InGa3N4 (Pm-3m, no. 221) | DFT-LDA (remark: doubtful: it includes the strain energy of another functional's geometry) | ΔE_mix vs. Fm-3m GaN and Fm-3m InN: 108.0 meV atom⁻¹